| Formula | Case | Functional | Remark | Result |
|---|---|---|---|---|
| Si-on-Hf substitutional defect near the amorphous HfO2/amorphous In3GaZn2O8 heterointerface | distance to interface 1 = 2.5 Å, in a-HfO2, O coordination number 8 | HISS | one site in one model; a metastable level in HSE06; involves a charge at which the stack's own anions bond to each other; not converged with the cell's size; the same calculation in HSE06 missed its lab check | (+4/+3) charge transition level above the VBM of amorphous In3GaZn2O8 0.86 eV |
| interstitial-type O defect near the boundary of non-crystalline Al2O3 on non-crystalline In3GaZn2O8 | depth 2.8 Å in a-In3GaZn2O8 from interface 1, coordination: 1 In + 1 O + 1 Zn (q = +2), 1 Al + 2 In + 1 Zn (q = -2) | HISS | one site in one model; a metastable level in HSE06; the glass itself may hold the carrier; not converged with the cell's size; its depth differs with its charge; the same calculation in HSE06 missed its lab check | (0/-1) charge transition level above the VBM of amorphous In3GaZn2O8 2.93 eV |